m-zirconia, O-site C adjacent to Zr-site Ga, charge +2, spin 1/2, on the O site with 3 Zr at a mean 2.09 Å, about C1 symmetry, nucleus: Zr with 7 O at 2.05 to 2.28 Å, 3.11 Å from the atom with the most spin by HSE06 hybrid DFT (remark: the isotropic part is numerically unsure by about 3 MHz; the isotropic part lacks core polarization) → isotropic hyperfine parameter a for zirconium-91 -10.9 MHz
ordered Hf₀.₅Zr₀.₅O₂ (Pc, monoclinic), Zr-site Al adjacent to an O vacancy, polar orthorhombic phase, Hf and Zr in alternate (001) planes, charge 0, spin 1/2, on the O site with 2 Hf and 2 Zr at a mean 2.19 Å, about C1 symmetry, nucleus: Zr with 6 O at 2.04 to 2.24 Å, with the most spin by r²SCAN on HSE06 geometries (remark: hardly checked against measurements for such a metal; much of the isotropic part may be the PAW potential's error; the isotropic part is numerically unsure by about 3 MHz; the orbital term is left out, and may be large; the isotropic part lacks core polarization; in a test radical the isotropic part was over 25% off the all-electron value) → isotropic hyperfine parameter a for zirconium-91 -78.8 MHz
monoclinic HfO2 (P21/c), Zr on Hf's site next to interstitial O, charge -1, spin 1/2, about C1 symmetry, nucleus: Zr with 8 O at 2.06 to 2.38 Å, part of the defect, 2.35 Å from the atom with the most spin by DD-PBE0 on HSE06 geometries (remark: this charge is never the stable one; the isotropic part is numerically unsure by about 3 MHz; the isotropic part lacks core polarization) → isotropic hyperfine parameter a for zirconium-91 4.01 MHz
ZrSiO4 (I41/amd), vacancy of Si, charge 0, spin 1, about C1 symmetry, nucleus: Zr with 8 O at 1.97 to 2.37 Å, 4.27 Å from the atom with the most spin by HSE06 hybrid DFT (remark: a lower, rearranged state exists; the state is in doubt; the isotropic part is numerically unsure by about 3 MHz; the isotropic part lacks core polarization) → isotropic hyperfine parameter a for zirconium-91 -3.53 MHz
alpha-quartz silica (P3₂21, trigonal), Si-site Zr adjacent to Na in an interstitial position, charge 0, spin 1/2, about C1 symmetry, nucleus: Zr with 4 O at 1.97 to 2.06 Å, part of the defect and with the most spin by DD-PBE0 on HSE06 geometries (remark: hardly checked against measurements for such a metal; this charge is never the stable one; much of the isotropic part may be the PAW potential's error; the isotropic part is numerically unsure by about 3 MHz; the orbital term is left out, and may be large; the isotropic part lacks core polarization) → isotropic hyperfine parameter a for zirconium-91 -117 MHz